Crystal; Space group; Method; Remark; Result
RuAu5; C2/m, #12; r2SCAN; -; volume 16.9 A^3/atom
YHfN2; R-3m, #166; RPA@r²SCAN; doubtful: it includes the strain energy of another functional's geometry; E_f -1.89 eV/atom